Calculated properties

PBE+U predicts that Re2MnO6 (P42/mnm) has a lattice parameter along the a axis of 4.768 angstrom and a unit-cell edge length c of 9.268 angstrom. DFT (PBEsol) gives ScInGaN3 (P3m1) a lattice parameter along the a axis of 3.167 angstrom, a unit-cell edge length c of 7.641 angstrom, a density ρ of 6.791 g cm⁻³ and an average distance from each atom to its closest neighbor of 2.206 angstrom. DFT (r2SCAN) gives LaKO2 (P63/mmc) (at 1.5 GPa) a lattice parameter along the a axis of 3.738 angstrom, a unit-cell edge length c of 14.36 angstrom, a density ρ of 4.013 g cm⁻³ and an average distance from each atom to its closest neighbor of 2.442 angstrom. When LaKO2 (α-NaFeO2 type, R-3m) at ambient pressure is measured, the density is 4.72 g/cm³ (X-ray density). DFT (PBEsol) predicts that Ni6BSi2 (P-62m) has a lattice parameter along the a axis of 6.076 angstrom, a unit-cell edge length c of 2.806 angstrom, a density ρ of 7.758 g cm⁻³ and an average distance from each atom to its closest neighbor of 2.212 angstrom. In experiments on it, a = 6.105, c = 2.875 Å (Fe2P type (C22)).